DFT results

Task: estimate the r²SCAN+rVV10 result for monoclinic C<sub>4</sub>H<sub>4</sub>ClN<sub>3</sub> (P2<sub>1</sub>/c).
Answer: average net Bader charge per C atom 0.45 e, average net Bader charge per H atom 0.30 e, average net Bader charge per N atom -0.92 e and average net Bader charge per Cl atom -0.24 e

Q: What does DFT-r2SCAN give for tetragonal Dy-Fe-Al compound DyFe4Al8 (I4/mmm) (remark: 4f moments left out)?
A: The normalized volume derivative of the magnetic moment, (V/M)(dM/dV) is 1.53 and the bulk modulus −V(∂P/∂V) is 119 GPa.